Simulation summary

Formula & Symmetry & System & Functional & Remark & Result \\
\hline
a bilayer of WSSe (S-W-Se from the bottom) on WSSe (Se-W-S from the bottom) sliding from AbA BcB to AbA CaC stacking & - & under a vertical pressure of 1 GPa, sites lettered from the bottom, anions in capitals & rev-vdW-DF2 & not checked against measurements; sensitive to the choice of valence shells & line energy of a shear domain wall in the Frenkel-Kontorova model 1.171 eV/nm; Frenkel-Kontorova tensile soliton energy 1.843 eV/nm; tensile domain-wall width w from the Frenkel-Kontorova (FK) model 5.41 nm \\
hexagonal TaSi$_{2}$ & P6$_{2}$22, No. 180 & Sb interstitial ($\mathrm{Sb_{i}}$) & r2SCAN & not checked against measurements; it pushes an atom of Si off its site & dissolution energy of Sb, referenced to bulk Sb 5.88 eV \\
HfZrO$_{4}$ & Pc, No. 7 & Y-H pair ($\mathrm{Y_{Hf}}$–$\mathrm{H_{i}}$), polar orthorhombic phase, Hf and Zr in alternate (001) planes, charge -1, spin 1/2, about C1 symmetry, nucleus: Hf with 7 O at 2.06 to 2.20 Å, 3.38 Å from the atom with the most spin & DD-PBE0 on HSE06 geometries & hardly checked against measurements for such a metal; this charge is never the stable one; the isotropic part lacks core polarization & ¹⁷⁷Hf isotropic hyperfine parameter a$_{iso}$ -5.59 MHz; ¹⁷⁷Hf dipolar HFC A$_{dip}$ (A∥ = A$_{iso}$ + 2A_dip) 1.59 MHz \\
SiO$_{2}$ on Si$_{0.75}$Ge$_{0.25}$(110) biaxially strained to the Si lattice constant & - & Si atom (bonded to 3 O at 1.62 to 1.64 Å and 1 Si at 2.41 Å; 1.3 Å from the defect's centre; 2.6 Å into the amorphous SiO2 from the interface) at an O vacancy (charge 0; 3.4 Å into the amorphous SiO2 from the interface) in a stack & HSE06 ΔSCF & atoms' shifts narrowly missed their lab check; one small model of the interface; the frozen core made Si's shifts 12% too large in test molecules; includes this model's interface dipole & Si 2p XPS peak shift towards higher binding energy from the mean peak position inside defect-free Si$_{0.75}$Ge$_{0.25}$ 3.09 eV \\
wurtzite GaN & - & B-N pair ($\mathrm{B_{Ga}}$–$\mathrm{N_{i}}$), charge +3, Cs symmetry, local vibrational mode: the 2nd highest of 13 & HSE06 at r²SCAN's lattice & - & vibrational frequency in the harmonic approximation 1188 cm^-1 \\
4H-SiC & - & Mo replacing Si (MoSi), 4H polytype, charge -1, spin 3/2, on the quasi-cubic site of Si, about Cs symmetry, nucleus: Si with 4 C at 1.85 to 1.89 Å, 3.11 Å from the atom with the most spin, mean of 2 alike & HSE06 & the isotropic part lacks core polarization & ²⁹Si isotropic hf coupling (A$_{xx}$ + A$_{yy}$ + A$_{zz}$)/3 -26.5 MHz; silicon-29 dipolar hyperfine coupling constant (A∥ − A$_{iso}$)/2 -1.03 MHz \\
rutile TiO2 & P42/mnm & Ru on Ti's site, net spin 1 μB at charge -1 and 0 μB at charge -2 & r2SCAN & depends on the cell's size; this method missed its lab check & (-/2-) thermodynamic transition level above the valence band edge 1.87 eV; (-/2-) thermodynamic transition level below the conduction band edge 0.35 eV \\
ligand-exchange pathway from Al(C$_{2}$H$_{5}$)(CH$_{3}$)Cl + Zn(C$_{2}$H$_{5}$)$_{2}$ to Al(C$_{2}$H$_{5}$)$_{2}$Cl + Zn(C$_{2}$H$_{5}$)(CH$_{3}$) in the gas phase & - & - & ωB97X-D3(BJ) & - & entropy of the singlet transition state relative to the separated reactants at 298 K and 1 bar -199.3 J/(mol K); ZPE contribution to ΔH‡ relative to the separated reactants on the singlet surface 3.6 kJ mol⁻¹ \\